Calculated properties

formula  symmetry  system  functional  remark  defect formation energy [eV]
La6In2C  Fm-3m, No. 225  neutral native In interstitial, 36-atom cell, chemical potentials of the pure elements  DFT (r2SCAN)  doubtful  0.45
Al3N2As  P3m1, No. 156  neutral missing N atom (site 1 of 4), 48-atom cell, chemical potentials of the pure elements  MS-B86bl  doubtful: it includes the strain energy of another functional's geometry  2.85
Hf2FePdCu2Al2  Pmm2, No. 25  neutral missing Hf atom, 32-atom cell, chemical potentials of the pure elements  DFT (r2SCAN)  -  2.22
TaWSe2Te2  P3m1  neutral Ta vacancy (next to 6 Se), 36-atom cell, from the pure elements  rVV10  doubtful: a reported test of magnetic order or of stability may not show what is said of it  3.11
In3Ga3PSb5  Pmm2  neutral P-on-Sb antisite (site 1 of 3), 24-atom cell, from the pure elements  SevenNet-0 (machine-learned potential)  -  -0.13
Mg2BiN  R-3m, No. 166  neutral Mg on the Bi site, 28-atom cell, chemical potentials of the pure elements  DFT (PBEsol)  -  0.36
MgCdZn6O8  P3m1, No. 156  neutral missing Zn atom (site 2 of 2), 32-atom cell, chemical potentials of the pure elements  DFT (r2SCAN)  -  6.17
Ru3GaAl2  Cmmm, No. 65  neutral missing Ga atom, 24-atom cell, chemical potentials of the pure elements  DFT (PBEsol)  -  3.86